Ba3La in Pmm2 / HSE06 / mean atomic volume 56.7 A^3/atom
NiAg5 in Cmmm, +1.5% (001) biaxial strain, out-of-plane dimension fixed / r2SCAN / mean NN distance 2.794 Å / shortest center-to-vertex distance in the Ag coordination polyhedron 2.783 Å / longest Ag–X distance (X = first-shell neighbor) 2.997 Å
Sr2SiGeO6 in Fm-3m / AFQMC / crystal binding energy relative to isolated atoms 5.644 eV per atom
Zr4AuIn3 in P4/mmm / optB88-vdW / mean atomic volume 21.4 A^3/atom